alpha-quartz SiO2 (P3221), As on Si's site next to interstitial F, charge -1, spin 1/2, about C1 symmetry, nucleus: F with 1 As at 1.84 Å, part of the defect, 1.84 Å from the atom with the most spin | HSE06 (remark: this charge is never the stable one; in a test radical the isotropic part was over 25% off the all-electron value) | smallest-magnitude ¹⁹F HFC tensor principal component 129 MHz | intermediate-magnitude principal value of the ¹⁹F hyperfine tensor 132 MHz | ¹⁹F principal hyperfine coupling constant (largest in magnitude) 620 MHz | core spin-polarization component of the ¹⁹F isotropic HFCC -107 MHz